rhombohedral Na1 O3 Ru1 (R-3, rhombohedral), transition: Néel
functional: HSE06 fit to orders, Monte Carlo
antiferromagnetic ordering temperature T_N by HSE06 total-energy mapping: 244 K